[GGA-PBEsol] in-plane diffusion of B in the Σ = 7 (321)[-111] symmetric tilt grain boundary of Rh (fcc) (remark: the same calculation in r2SCAN missed its lab check): Em of interstitial B along [-111] = 1.31 eV, Em of interstitial B along [1-45] = 1.96 eV